First-principles data

## BaAl2O4 [P6322], +1.5% uniaxial strain along [1-100], other dimensions held
r2SCAN meta-GGA results
energy relative to the unstrained structure: 1.519 meV per atom
tension-positive uniaxial stress: 2.154 GPa

## wurtzite ZnO, +0.8% (101̄0) biaxial strain
r2SCAN meta-GGA results
energy relative to the unstrained structure: 0.946 meV per atom
⟨σ∥⟩ (tension positive): 1.530 GPa